Calculated properties

We ran RPBE on a single Co adatom at a close-packed step of Pt(100) (remark: the same calculation in r2SCAN+rVV10 missed its lab check on metal adatoms) and found that its adsorption energy at the step's foot, from the free atom (negative if bound) is -4.213 eV.